Calculated properties

At the HSE06 ΔSCF on r2SCAN geometries level, an iron interstitial defect (Feᵢ) in 4H-CSi [P6₃mc, #186] (4H polytype, charge +2, atom: Fe with 6 Si at 2.11 to 2.62 Å and 6 C at 2.13 to 2.18 Å, part of the defect) (remark: such values missed their lab check, which had only other elements) shows a Fe 2p core-level shift with respect to the iron interstitial in the -2 charge state of 5.82 eV.